Calculated properties

rev-vdW-DF2 run on CH3 on Si-precovered (8.8 nm⁻²), Si-terminated C54-TiSi2(111), 1.36 nm² of surface per periodic cell (remark: this method missed its lab check on clean surfaces) finished: adsorption energy ΔE_ads (exothermic negative) = -2.55 eV, ΔΔE_ads vs. clean surface (positive = weaker binding) = -0.38 eV
HSE06 hybrid DFT run on monoclinic zirconia, chlorine-silicon pair (Cl_{O}–Si_{Zr}), charge 0, spin 1/2, on the O site with 3 Zr at a mean 2.09 Å, about C1 symmetry, nucleus: Zr with 7 O at 2.05 to 2.31 Å, 3.3 Å from the atom with the most spin (remark: not checked against measurements; this charge is never the stable one) finished: quadrupolar coupling constant of ⁹¹Zr = -22.8 MHz, quadrupole asymmetry parameter = 0.39
r2SCAN meta-GGA run on P on the Si site at the tetragonal MoSi2(110)/TiN(001) coincidence interface, most compressed Si site, solute density 1/1.06 nm⁻², coincidence cell 6:12, twist 1.7°, ε(TiN) = 2.7%, -3.8% (remark: not checked against measurements; an idealized interface, with no sites tried inside the TiN) finished: segregation energy relative to a substitutional site in bulk MoSi2 (negative = favorable segregation) = -0.15 eV
HSE06 hybrid DFT run on W on Ga's site near the interface of amorphous Al2O3 on amorphous InGaZnO4, 0.6 Å into the amorphous InGaZnO4 from interface 2, at a site bonded to 5 O (remark: one site in one model; one charge is only metastable; the glass itself may hold the carrier; not converged with the cell's size; includes rebonding) finished: E − E_V of amorphous InGaZnO4 for the vertical 0 → +1 transition = 2.17 eV, E_relax after vertical transition (0 → +1) = 1.13 eV, offset ΔQ of the potential energy minima in the configuration coordinate diagram, +1/0 = 4.5 amu^½ Å
r2SCAN meta-GGA run on 2H-tungsten diselenide, nitrogen-phosphorus pair (N_{Se}–P_{Se}), 2H polytype, at the measured lattice, charge 0, C1 symmetry, local vibrational mode: the 2nd highest of 7 finished: fraction of the mode's kinetic energy localized on the defect's N atom = 0.94, fractional contribution to the mode kinetic energy from a W neighbour 1.99 Å away from the N of the defect = 0.02, angle between the c axis and the displacement of the defect N atom = 17 degrees
LAK on r2SCAN geometries run on amorphous Ga-Zn oxide (Ga:Zn = 2:1), O atom (bonded to 3 Ga; 3.15 Å from the defect) at interstitial H (charge -1; as H on metal; nearest metals Ga at 1.5 Å, Zn at 2.2 Å, Ga at 2.7 Å, Ga at 3.2 Å and Zn at 3.7 Å) (remark: such values missed their lab check; a learned potential made the glass; usually not the lowest form at this charge) finished: ¹⁷O QCC (C_Q) = 5.57 MHz
rev-vdW-DF2 run on adsorbed RuCl2(CO)3 splitting into adsorbed RuCl2(CO)2 and adsorbed CO on the Al-terminated (100) facet of RuAl, precovered with 3.7 C2H5 nm⁻², 1.07 nm² of surface per periodic cell (remark: this method missed its lab check on clean surfaces' barriers; the layer rearranges into a higher form than its reference, and a lower one may exist) finished: barrier height from the adsorbed reactant to the transition state = 0.88 eV
PBEsol ΔSCF on r2SCAN+rVV10 geometries run on bare Mo(110) slab, Cl atom (bonded to W) of intact adsorbed WCl5, adsorbed at a surface density of 0.89 × 10¹⁴ per cm² (remark: not checked against measurements; at best metastable, as a reacted form is lower; a charge-transfer final state, so the main line may lie higher) finished: BE(Cl 2p3/2) + Φ(adsorbate-free surface) − BE(Cl 2p3/2, Cl bonded to H in HCl gas) = -5.24 eV